Relaxed structures from a DFT study of C on N's site next to interstitial H in BN (F-43m)

They can include metastable forms, forms that only their symmetry keeps from distorting, and reference structures, such as a clean host or a free molecule. Many lattices were held, and may come from another functional. Learned potentials proposed many of the starting structures, and made any amorphous part.

A supercell with the defect (48 B, 1 C, 1 H and 47 N atoms), relaxed in r2SCAN:
97
Lattice="7.2196 -3.6098 3.6098 7.2196 -1.8049 -5.4147 0 9.0245 -1.8049" pbc="T T T"
B 7.219 1.809 -5.423
B 9.02 3.617 -5.422
B 7.217 5.416 -5.417
B 5.402 7.207 -5.418
N 8.133 -0.928 -4.539
N 6.313 0.892 -4.535
N 9.933 0.906 -4.523
N 8.117 2.726 -4.531
N 6.316 4.516 -4.514
N 9.928 4.514 -4.515
N 4.507 6.313 -4.513
N 8.124 6.315 -4.513
B 7.212 -0.076 -3.698
B 9.033 -1.812 -3.607
B 10.82 0 -3.606
B 5.414 1.807 -3.612
B 9.014 1.831 -3.635
B 12.628 1.804 -3.609
B 3.613 3.612 -3.605
B 7.219 3.619 -3.613
B 10.828 3.612 -3.61
B 5.411 5.415 -3.61
B 9.026 5.415 -3.61
B 3.609 7.218 -3.611
N 11.732 -2.712 -2.712
N 6.306 -0.928 -2.72
N 9.938 -0.918 -2.702
N 13.535 -0.901 -2.711
N 4.518 0.903 -2.708
C 8.168 0.899 -2.704
N 11.728 0.901 -2.706
N 2.711 2.705 -2.705
N 6.313 2.73 -2.697
N 9.933 2.718 -2.711
N 13.534 2.703 -2.711
N 4.513 4.516 -2.703
N 8.125 4.515 -2.707
N 2.711 6.319 -2.704
N 6.317 6.314 -2.707
H 7.106 0.806 -2.611
B 12.627 -3.612 -1.817
B 7.22 -1.812 -1.803
B 10.832 -1.81 -1.807
B 5.403 -0.004 -1.801
B 9.027 -0.024 -1.781
B 12.632 0.001 -1.806
B 3.611 1.808 -1.805
B 10.82 1.801 -1.805
B 1.806 3.611 -1.805
B 5.407 3.622 -1.802
B 9.033 3.618 -1.807
B 3.609 5.417 -1.804
B 7.219 5.415 -1.803
B 1.805 7.22 -1.806
B 7.212 1.893 -1.728
N 11.733 -4.512 -0.906
N 9.93 -2.71 -0.901
N 4.515 -0.903 -0.902
N 8.119 -0.919 -0.886
N 11.738 -0.905 -0.9
N 2.713 0.902 -0.906
N 6.306 0.915 -0.877
N 9.938 0.897 -0.887
N 0.905 2.707 -0.905
N 4.513 2.711 -0.903
N 8.134 2.733 -0.877
N 2.708 4.515 -0.904
N 6.318 4.516 -0.899
N 9.933 4.516 -0.902
N 0.902 6.322 -0.908
N 4.514 6.317 -0.903
B 10.831 -3.61 -0.002
B 5.415 -1.806 0.002
B 9.022 -1.81 0.006
B 3.609 0.001 0.002
B 7.22 -0.002 0.008
B 1.813 1.807 -0.008
B 5.402 1.809 0.012
B 9.033 1.802 0.008
B 3.608 3.61 -0.002
B 7.219 3.623 0.013
B 5.412 5.415 0
B 3.609 7.219 -0.002
N 8.124 -2.712 0.906
N 2.711 -0.906 0.9
N 6.317 -0.903 0.905
N 4.507 0.903 0.907
N 8.124 0.903 0.904
N 6.315 2.711 0.906
N 4.512 4.513 0.901
N 8.125 4.512 0.902
B 9.026 -3.609 1.804
B 7.219 -1.806 1.805
B 5.411 0 1.805
B 7.217 1.808 1.804
B 7.219 5.402 1.792
N 6.318 -2.711 2.704

A supercell with the defect (48 B, 1 C, 1 H and 47 N atoms), relaxed in HSE06:
97
Lattice="7.2196 -3.6098 3.6098 7.2196 -1.8049 -5.4147 0 9.0245 -1.8049" pbc="T T T"
B 7.22 1.808 -5.423
B 9.021 3.618 -5.422
B 7.217 5.416 -5.417
B 5.402 7.207 -5.419
N 8.134 -0.929 -4.539
N 6.313 0.892 -4.535
N 9.932 0.906 -4.523
N 8.117 2.726 -4.531
N 6.316 4.516 -4.514
N 9.928 4.514 -4.515
N 4.507 6.313 -4.513
N 8.124 6.315 -4.513
B 7.21 -0.078 -3.698
B 9.033 -1.812 -3.607
B 10.82 0 -3.606
B 5.415 1.807 -3.611
B 9.016 1.832 -3.637
B 12.628 1.804 -3.609
B 3.613 3.612 -3.605
B 7.219 3.619 -3.613
B 10.828 3.612 -3.61
B 5.411 5.415 -3.61
B 9.026 5.415 -3.61
B 3.609 7.218 -3.611
N 11.732 -2.712 -2.712
N 6.306 -0.928 -2.721
N 9.938 -0.917 -2.702
N 13.535 -0.901 -2.711
N 4.518 0.903 -2.708
C 8.166 0.899 -2.704
N 11.728 0.901 -2.706
N 2.711 2.705 -2.705
N 6.313 2.73 -2.697
N 9.932 2.718 -2.711
N 13.534 2.704 -2.711
N 4.513 4.516 -2.703
N 8.125 4.515 -2.707
N 2.711 6.319 -2.704
N 6.317 6.315 -2.707
H 7.101 0.805 -2.61
B 12.627 -3.613 -1.817
B 7.22 -1.812 -1.803
B 10.833 -1.81 -1.807
B 5.404 -0.003 -1.801
B 9.029 -0.025 -1.78
B 12.632 0.001 -1.806
B 3.611 1.807 -1.805
B 10.82 1.801 -1.805
B 1.807 3.611 -1.805
B 5.407 3.622 -1.802
B 9.033 3.618 -1.807
B 3.609 5.417 -1.804
B 7.219 5.415 -1.803
B 1.805 7.221 -1.806
B 7.211 1.893 -1.727
N 11.733 -4.512 -0.906
N 9.93 -2.71 -0.901
N 4.515 -0.903 -0.902
N 8.119 -0.919 -0.886
N 11.738 -0.905 -0.9
N 2.713 0.902 -0.906
N 6.306 0.915 -0.878
N 9.938 0.897 -0.888
N 0.905 2.707 -0.905
N 4.513 2.711 -0.903
N 8.134 2.734 -0.876
N 2.708 4.515 -0.905
N 6.318 4.516 -0.899
N 9.933 4.516 -0.902
N 0.902 6.322 -0.908
N 4.514 6.317 -0.903
B 10.831 -3.61 -0.002
B 5.416 -1.806 0.001
B 9.023 -1.811 0.006
B 3.609 0.001 0.001
B 7.22 -0.002 0.008
B 1.813 1.807 -0.008
B 5.402 1.809 0.013
B 9.033 1.803 0.007
B 3.608 3.611 -0.002
B 7.219 3.623 0.013
B 5.412 5.415 0
B 3.609 7.219 -0.002
N 8.124 -2.712 0.906
N 2.711 -0.906 0.9
N 6.317 -0.903 0.905
N 4.507 0.903 0.907
N 8.124 0.903 0.904
N 6.315 2.711 0.906
N 4.512 4.513 0.901
N 8.125 4.512 0.902
B 9.026 -3.609 1.805
B 7.219 -1.806 1.805
B 5.411 0 1.805
B 7.217 1.807 1.804
B 7.219 5.402 1.792
N 6.318 -2.711 2.704

A supercell with the defect (48 B, 1 C, 1 H and 47 N atoms), relaxed in PBEsol:
97
Lattice="7.2196 -3.6098 3.6098 7.2196 -1.8049 -5.4147 0 9.0245 -1.8049" pbc="T T T"
B 7.219 1.811 -5.425
B 9.02 3.619 -5.424
B 7.217 5.417 -5.418
B 5.4 7.208 -5.421
N 8.134 -0.926 -4.539
N 6.315 0.896 -4.534
N 9.93 0.907 -4.522
N 8.117 2.728 -4.533
N 6.316 4.518 -4.515
N 9.927 4.515 -4.517
N 4.506 6.314 -4.515
B 7.213 -0.063 -3.699
B 9.033 -1.81 -3.608
B 10.82 0.001 -3.607
B 5.419 1.807 -3.611
B 9.012 1.833 -3.637
B 12.628 1.805 -3.61
B 3.615 3.612 -3.605
B 7.219 3.62 -3.615
B 10.827 3.613 -3.612
B 5.411 5.416 -3.611
B 9.026 5.417 -3.612
B 3.607 7.219 -3.612
N 8.124 -2.707 -2.71
N 11.734 -2.711 -2.712
N 6.302 -0.927 -2.721
N 9.941 -0.917 -2.703
N 13.535 -0.9 -2.713
N 4.517 0.904 -2.709
C 8.162 0.897 -2.701
N 11.728 0.903 -2.708
N 2.711 2.707 -2.707
N 6.314 2.729 -2.701
N 9.93 2.717 -2.712
N 13.534 2.705 -2.712
N 4.514 4.517 -2.704
N 8.124 4.516 -2.709
N 2.71 6.32 -2.706
N 6.317 6.316 -2.708
H 7.114 0.678 -2.483
B 12.628 -3.611 -1.817
B 7.22 -1.811 -1.805
B 10.835 -1.809 -1.807
B 5.397 -0.004 -1.801
B 9.04 -0.021 -1.783
B 12.632 0.002 -1.807
B 3.611 1.809 -1.806
B 10.82 1.802 -1.806
B 1.806 3.612 -1.807
B 5.408 3.622 -1.803
B 9.031 3.618 -1.808
B 3.609 5.418 -1.805
B 7.219 5.416 -1.805
B 1.805 7.222 -1.807
B 7.214 1.895 -1.742
N 11.732 -4.511 -0.908
N 9.93 -2.708 -0.902
N 4.512 -0.903 -0.902
N 8.121 -0.916 -0.889
N 11.74 -0.904 -0.901
N 2.713 0.903 -0.907
N 6.303 0.916 -0.878
N 9.941 0.898 -0.888
N 0.905 2.708 -0.907
N 4.512 2.712 -0.904
N 8.134 2.734 -0.879
N 2.707 4.517 -0.906
N 6.318 4.516 -0.9
N 9.932 4.517 -0.903
N 0.902 6.324 -0.909
N 4.514 6.318 -0.904
B 10.83 -3.608 -0.003
B 5.415 -1.805 0.001
B 9.023 -1.809 0.004
B 3.608 0.002 0.001
B 7.22 0 0.006
B 1.812 1.808 -0.008
B 5.4 1.811 0.011
B 9.033 1.804 0.005
B 3.607 3.612 -0.003
B 7.219 3.623 0.011
B 5.412 5.416 -0.001
N 8.124 -2.71 0.905
N 2.71 -0.904 0.9
N 6.317 -0.902 0.903
N 4.507 0.905 0.905
N 8.124 0.905 0.902
N 6.315 2.712 0.904
N 4.512 4.514 0.9
N 8.125 4.514 0.901
B 9.026 -3.608 1.803
B 3.609 -1.805 1.802
B 7.219 -1.805 1.804
B 5.411 0.002 1.803
B 7.217 1.809 1.803
B 7.219 5.404 1.792
N 6.318 -2.71 2.703

A supercell with the defect (48 B, 1 C, 1 H and 47 N atoms), relaxed in RPBE:
97
Lattice="7.2196 -3.6098 3.6098 7.2196 -1.8049 -5.4147 0 9.0245 -1.8049" pbc="T T T"
B 7.219 1.809 -5.424
B 9.021 3.618 -5.423
B 7.217 5.416 -5.417
B 5.401 7.208 -5.42
N 8.135 -0.928 -4.539
N 6.314 0.894 -4.534
N 9.931 0.906 -4.522
N 8.117 2.727 -4.531
N 6.316 4.517 -4.514
N 9.927 4.515 -4.516
N 4.507 6.313 -4.514
B 7.213 -0.07 -3.698
B 9.033 -1.811 -3.608
B 10.82 0.001 -3.606
B 5.417 1.807 -3.611
B 9.012 1.831 -3.636
B 12.628 1.805 -3.609
B 3.614 3.612 -3.605
B 7.219 3.619 -3.614
B 10.827 3.612 -3.611
B 5.411 5.416 -3.61
B 9.026 5.416 -3.611
B 3.609 7.219 -3.611
N 8.124 -2.708 -2.709
N 11.733 -2.711 -2.712
N 6.305 -0.928 -2.721
N 9.939 -0.917 -2.703
N 13.535 -0.9 -2.712
N 4.518 0.903 -2.708
C 8.164 0.898 -2.703
N 11.728 0.902 -2.707
N 2.711 2.706 -2.706
N 6.314 2.729 -2.699
N 9.931 2.717 -2.712
N 13.534 2.704 -2.711
N 4.513 4.516 -2.704
N 8.125 4.515 -2.708
N 2.711 6.319 -2.705
N 6.317 6.315 -2.707
H 7.101 0.754 -2.559
B 12.628 -3.612 -1.817
B 7.22 -1.811 -1.804
B 10.834 -1.809 -1.806
B 5.402 -0.004 -1.801
B 9.032 -0.023 -1.782
B 12.632 0.002 -1.806
B 3.611 1.808 -1.805
B 10.82 1.802 -1.805
B 1.806 3.611 -1.806
B 5.408 3.622 -1.802
B 9.032 3.618 -1.807
B 3.609 5.417 -1.804
B 7.219 5.416 -1.804
B 1.805 7.221 -1.806
B 7.213 1.893 -1.734
N 11.732 -4.512 -0.907
N 9.93 -2.709 -0.901
N 4.514 -0.903 -0.902
N 8.119 -0.917 -0.888
N 11.739 -0.905 -0.901
N 2.713 0.902 -0.906
N 6.305 0.915 -0.877
N 9.939 0.897 -0.888
N 0.905 2.708 -0.906
N 4.512 2.711 -0.903
N 8.135 2.734 -0.877
N 2.708 4.516 -0.905
N 6.318 4.516 -0.9
N 9.933 4.516 -0.902
N 0.902 6.323 -0.908
N 4.514 6.318 -0.903
B 10.831 -3.609 -0.003
B 5.415 -1.806 0.001
B 9.023 -1.81 0.005
B 3.609 0.002 0.001
B 7.22 -0.001 0.007
B 1.813 1.808 -0.008
B 5.401 1.81 0.012
B 9.033 1.803 0.007
B 3.607 3.611 -0.002
B 7.219 3.623 0.012
B 5.412 5.416 -0.001
B 3.609 7.219 -0.003
N 8.124 -2.711 0.906
N 2.711 -0.905 0.9
N 6.317 -0.903 0.904
N 4.507 0.904 0.906
N 8.124 0.904 0.903
N 6.315 2.711 0.905
N 4.512 4.514 0.901
N 8.125 4.513 0.902
B 9.026 -3.609 1.804
B 7.219 -1.806 1.804
B 5.411 0.001 1.804
B 7.217 1.808 1.804
B 7.219 5.403 1.792
N 6.318 -2.71 2.703
